According to PBEsol on r2SCAN geometries, Ga on Ni's site in amorphous Ni50Ta50 (mean over sites) (remark: not checked against measurements; a learned potential made the glass; only 2 sites gave a value; sites were chosen for an easy hop of the host's atom) has a solute–vacancy binding energy for an adjacent Ni vacancy (positive = attraction) of 0.00 eV and a migration barrier into a neighboring Ni vacancy of 1.48 eV.